First-principles data

crystal, space group, functional, result
trigonal Al5YB2N8, P3m1, DFT-PBEsol, direction-averaged hole mass m_h (harmonic mean) 0.817 m_0
trigonal Re3S4Te2, P3m1, HSE06+D3(BJ), DOS near E_F (about ±0.2 eV) 0.406 states/eV per atom